MVS run on HfTa3C2As2 [P3m1, No. 156] finished: electronic DOS in a window of about ±0.4 eV centered on the Fermi energy = 0.250 states/eV per atom
HSE06 hybrid DFT run on (11-20)-oriented ordered Sn0.2Ge0.8Se0.4Te0.6 surface [R3m, No. 160], 6.2 Å thick film (remark: doubtful: the cell's symmetry or starting geometry may have kept it from a lower structure) finished: calculated minimum direct energy gap = 1.212 eV
r2SCAN meta-GGA run on TaPd6Al [P4/mmm], neutral O interstitial, 32-atom cell finished: electronic DOS in a window of about ±0.4 eV centered on the Fermi energy = 0.272 states/eV per atom
optB88-vdW run on Pd4CuIn [C2/m, No. 12], platinum at the palladium position (next to 2 Cu, 3 In and 7 Pd), substitution level 1/24 (remark: doubtful: it includes the strain energy of another functional's geometry) finished: ΔE_sub = 0.1 eV